First-principles data

Calculations on Si on Hf's site next to W on Hf's site in monoclinic HfO2 in P21/c (charge +1, spin 1/2, about C1 symmetry, nucleus: Hf with 7 O at 2.07 to 2.24 Å, 3.47 Å from the atom with the most spin) with HSE (remark: hardly checked against measurements for such a metal; the isotropic part lacks core polarization) yield a ¹⁷⁷Hf isotropic hyperfine parameter a_iso of 9.80 MHz and an axial part (A∥ − A_iso)/2 of the ¹⁷⁷Hf hyperfine tensor of 0.57 MHz.